- Si(nPr)(OMe)3 adsorbed on amorphous SiO2 with 4.1 F per nm², molecularly adsorbed at 0.69 per nm²: rev-vdW-DF2//r2SCAN+rVV10 (remark: not checked against measurements; one small patch, and a learned potential made the glass; the surface is metastable, as it has a lower form) adsorption energy E_ads (negative = exothermic) -0.70 eV
- H2O on Si(111) terminated by one H atom per surface Si atom, molecularly adsorbed at 0.87 per nm²: r2SCAN+rVV10 (remark: not checked against measurements) adsorption energy E_ads (negative = exothermic) -0.11 eV
- AlCl3 on hydroxylated α-Al2O3(0001) with 15.3 bridging OH per nm², molecularly adsorbed at 0.73 per nm²: ωB97M-V//r2SCAN+rVV10 (remark: not checked against measurements; counts from the monomer, though the vapour can be largely dimers) adsorption energy E_ads (negative = exothermic) -2.58 eV
- AlCl3 on chlorinated monoclinic HfO2(-111) with 2.3 terminal and 6.9 bridging Cl per nm², molecularly adsorbed at 0.76 per nm²: RPBE-D3//r2SCAN+rVV10 (remark: not checked against measurements; counts from the monomer, though the vapour can be largely dimers) adsorption energy E_ads (negative = exothermic) -0.85 eV
- MoOBr2 on C-precovered Mo(110) (8.9 C/nm²), supercell area of 1.12 nm²: optB88-vdW//rev-vdW-DF2 (remark: the same calculation in rev-vdW-DF2 missed its lab check on clean surfaces; the surface itself rearranges; the layer rearranges into a higher form than its reference, and a lower one may exist; an adsorbed state may be short-lived; the layer has a lower arrangement that the search missed; may include a further rebuilding of the surface) E_ads (negative if bound) -6.14 eV